Calculated properties

trigonal GeAsTe$_{3}$ (P$\bar{3}$1m), neutral arsenic vacancy defect ($\mathrm{Vac_{As}}$), As-rich / r2SCAN+rVV10 / formation energy: 1.11 eV
orthorhombic LaCo$_{5}$P$_{3}$ (Cmcm), neutral cobalt vacancy defect ($\mathrm{Vac_{Co}}$), Wyckoff 4a, (x, y, z) = (0, 0, 0), Co-rich chemical potentials / r²SCAN / formation energy: 0.69 eV
Nd2CdGe2 (P4/mbm), neutral Nd vacancy, Nd-rich / r²SCAN / formation energy: 3.82 eV
Tm5Si2Sb2 (Cmce), neutral Si vacancy, Si-rich / r²SCAN / formation energy: 3.46 eV
orthorhombic Mg$_{2}$HgS$_{3}$ (Fdd2), neutral mercury vacancy defect ($\mathrm{Vac_{Hg}}$), Hg-rich / r²SCAN / formation energy: 3.20 eV
sulvanite-type Cu3VTe4 (P-43m), neutral Cu vacancy, Cu-rich / r2SCAN+rVV10 / formation energy: 0.81 eV
ErNiC2 (Amm2), neutral Er vacancy, Er-rich / r²SCAN / formation energy: 3.88 eV
rhombohedral Sc$_{4}$Pd$_{3}$Ga (R$\bar{3}$m), neutral gallium vacancy defect ($\mathrm{Vac_{Ga}}$), Ga-rich / r²SCAN / formation energy: 1.98 eV
ScAl3N4 (Cm), neutral Sc vacancy, Sc-rich / r²SCAN / formation energy: 9.71 eV
α-quartz-type GaAsO4 (P3121), neutral Ga vacancy, Ga-rich / r²SCAN / formation energy: 10.42 eV
orthorhombic BaV$_{2}$O$_{6}$ (C222), neutral vanadium vacancy defect ($\mathrm{Va_{V}}$), 8l Wyckoff site, x = 0.18, y = 0.43, z = 0.26, vanadium-rich / r²SCAN / formation energy: 11.12 eV
NiCu3 (Pm-3m), neutral Cu vacancy, Cu-rich / r²SCAN / formation energy: 1.48 eV